Simulation summary

Task: estimate the HSE06 result for a neutral Ga self-interstitial (Ga_i) in Al4Ca2Ga3Zn in P-4m2 (30-atom supercell, elemental reference states) (remark: doubtful: it includes the strain energy of another functional's geometry).
Answer: ΔEf 2.44 eV

Task: estimate the HSE06 result for a neutral vacancy on the Rh sublattice (V_Rh) in ordered W0.5Mo0.5Rh in I4/mmm (32-atom supercell, elemental reference states) (remark: doubtful: it includes the strain energy of another functional's geometry).
Answer: ΔEf 4.28 eV

Q: What does MS0 give for a neutral vacancy on the C sublattice (V_C) (next to 1 Hf, 3 Nb and 2 W) in C4HfNb4W in P-1 (30-atom supercell, elemental reference states) (remark: doubtful: it includes the strain energy of another functional's geometry)?
A: The ΔEf is 0.82 eV.

Task: estimate the HSE06 result for a neutral vacancy on the Mg sublattice (V_Mg) in Ag2MgPt5 in C2/m (32-atom supercell, elemental reference states) (remark: doubtful: it includes the strain energy of another functional's geometry).
Answer: ΔEf 3.38 eV

Q: What does PET-OMAD-S (machine-learned potential) give for a neutral Sc antisite on the Al site (Sc_Al) in AlSc2Y in P4/mmm (32-atom supercell, elemental reference states)?
A: The ΔEf is 1.49 eV.

Task: estimate the LDA result for a neutral Fe vacancy (4-fold site) in ZrFe6P4 in P-6m2 (33-atom cell, from the pure elements) (remark: doubtful: it includes the strain energy of another functional's geometry).
Answer: ΔEf 1.68 eV

Q: What does PBEsol give for a neutral Ni antisite on the Pt site (Ni_Pt) in Fe2Ni8PdPt in P4/mmm (48-atom supercell, elemental reference states)?
A: The ΔEf is 0.01 eV.

Task: estimate the r2SCAN result for a neutral vacancy on the Pb sublattice (V_Pb) (next to 5 Se and 1 Te) in CdPb5Se3Te3 in P1 (24-atom supercell, elemental reference states).
Answer: ΔEf 2.25 eV

Q: What does r2SCAN give for a neutral vacancy on the Ir sublattice (V_Ir) in CaIrNi in C2/m (36-atom supercell, elemental reference states)?
A: The ΔEf is 2.02 eV.

Q: What does vdW-DF-C09 give for a neutral vacancy on the Pd sublattice (V_Pd) (10-fold site) in As2Pd7Te2Zn in I4/mmm (24-atom supercell, elemental reference states) (remark: doubtful: it includes the strain energy of another functional's geometry)?
A: The ΔEf is 1.70 eV.

Task: estimate the r2SCAN result for a neutral As antisite on the Al site (As_Al) (site 5 of 5) in ordered AlAs0.6Sb0.4 in R3m (40-atom supercell, elemental reference states).
Answer: ΔEf 2.23 eV

Task: estimate the BEEF-vdW result for a neutral vacancy on the Co sublattice (V_Co) in Al6Co2Ni3Rh in P4/mmm (48-atom supercell, elemental reference states) (remark: doubtful: it includes the strain energy of another functional's geometry).
Answer: ΔEf 1.20 eV